DFT results

PBEsol ΔSCF on r2SCAN+rVV10 geometries run on p(2×2)-O/Ir(111) (0.25 ML, fcc hollow), surface Ir atom (bonded to 9 Ir, and to Br of the adsorbate; 1.2 Å below the adsorbate-free surface's top heavy atom) beside intact adsorbed HBr, surface concentration Γ = 0.98 nm⁻² (remark: at best metastable, as a reacted form is lower) finished: core-level Ir 4f7/2 binding energy (from the Fermi level, calibrated to one measured line) = 60.37 eV, core-level Ir 4f7/2 binding-energy shift (relative to the substrate's own line) = -0.43 eV